Calculated properties

1. gas-phase ion-pair formation e⁻ + GeHMeCl2 → GeHMeCl⁺ + Cl⁻ + e⁻: ωB97M-V//ωB97X-D3(BJ) (remark: not checked against measurements) 0 K thermochemical threshold energy 7.97 eV
2. ionizing electron–Zr(SiH$_3$)Cl$_3$ collision producing ZrCl$_3$ + SiH$_3$⁺ + 2e in the gas phase: r2SCAN-D4//ωB97X-D3(BJ) (remark: not checked against measurements) 0 K thermochemical threshold energy 10.57 eV
3. electron-attachment-induced fragmentation of an isolated Nb(SH)$_4$ molecule into isomerized Nb(SH)$_3$⁻ and SH: ωB97M-V//ωB97X-D3(BJ) (remark: not checked against measurements) 0 K thermochemical threshold energy 0.28 eV
4. gas-phase dissociative ionization e⁻ + Ir(Me-amd)(cod) → Ir(Me-amd) + cod⁺ + 2 e⁻, Me-amd: N,N'-dimethylacetamidinato, cod: 1,5-cyclooctadiene: r2SCAN-D4//ωB97X-D3(BJ) (remark: not checked against measurements) 0 K thermochemical threshold energy 13.44 eV
5. gas-phase dissociative electron attachment e⁻ + Si(OH)(OMe)3 → Si(OH)(OMe)2 + OCH3⁻: PBE0-D3(BJ)//ωB97X-D3(BJ) (remark: not checked against measurements) 0 K thermochemical threshold energy 3.63 eV
6. gas-phase dissociative ionization e⁻ + Ru(acac)(CO)2 → Ru(acac)(CO)⁺ + CO + 2 e⁻, acac: acetylacetonato: r2SCAN-D4//ωB97X-D3(BJ) (remark: not checked against measurements) 0 K thermochemical threshold energy 9.70 eV
7. the gas-phase dissociative ionization e⁻ + MnF → Mn⁺ + F + 2 e⁻: CCSD(T)//ωB97X-D3(BJ) (remark: not checked against measurements) 0 K thermochemical threshold energy 12.02 eV
8. gas-phase electron-impact dissociative ionization B(SH) + e⁻ → B⁺ + SH + 2e⁻: PBE0-D3(BJ)//ωB97X-D3(BJ) (remark: not checked against measurements) 0 K thermochemical threshold energy 12.76 eV
9. gas-phase dissociative electron attachment e⁻ + Ni(allyl) → Ni⁻ + allyl: PBE0-D3(BJ)//ωB97X-D3(BJ) (remark: not checked against measurements) 0 K thermochemical threshold energy 0.84 eV
10. gas-phase dissociative electron attachment e⁻ + AlMe2(tBu) → AlMe(tBu)⁻ + CH3: B2GP-PLYP-D3(BJ)//ωB97X-D3(BJ) (remark: not checked against measurements) 0 K thermochemical threshold energy 2.47 eV
11. the gas-phase ion-pair formation e⁻ + TaPhF4 → TaPhF3⁺ + F⁻ + e⁻: r2SCAN-D4//ωB97X-D3(BJ) (remark: not checked against measurements) 0 K thermochemical threshold energy 9.34 eV
12. the gas-phase dissociative ionization e⁻ + dmap → CH2NMe2⁺ + MeCHO + 2 e⁻, parent molecule: 1-dimethylamino-2-propoxyl radical: r2SCAN-D4//ωB97X-D3(BJ) (remark: not checked against measurements) 0 K thermochemical threshold energy 5.85 eV
13. the gas-phase dissociative ionization e⁻ + CHF2CF2CH2F → CHF2CF2⁺ + CH2F + 2 e⁻, parent molecule: 1,1,2,2,3-pentafluoropropane: CCSD(T)//ωB97X-D3(BJ) 0 K thermochemical threshold energy 12.98 eV
14. gas-phase dissociative ionization e⁻ + nPrNH2 → CH3CH2CH2NH⁺ (rearranged) + H + 2 e⁻, parent molecule: propylamine: r2SCAN-D4//ωB97X-D3(BJ) 0 K thermochemical threshold energy 9.30 eV
15. gas-phase dissociative ionization e⁻ + Si(vinyl)F → SiF⁺ + C2H3 + 2 e⁻: PBE0-D3(BJ)//ωB97X-D3(BJ) (remark: not checked against measurements) 0 K thermochemical threshold energy 11.09 eV
16. gas-phase ion-pair formation e⁻ + SnMe(OH) → SnMe⁺ + OH⁻ + e⁻: ωB97M-V//ωB97X-D3(BJ) (remark: not checked against measurements) 0 K thermochemical threshold energy 8.93 eV